Calculated properties

1. (110) face of InP with no adsorbed species, recoil ejection of P from the surface, outward normal impulse on the phosphorus atom, bound to the surface via 3 indium neighbors and recessed 0.01 Å from the highest atom, recoil energy 6.791 eV, one trajectory in a 1.47 nm² cell at 0 K: r²SCAN molecular dynamics height of the P atom above its initial position at 100.95 fs 3.56 Å